DFT results

[PET-OMAD-S (machine-learned potential)] Cs₂PdH₄ (P4₂/mnm), +3.6% uniaxial strain along [001]: cell volume per atom = 23.7 A^3/atom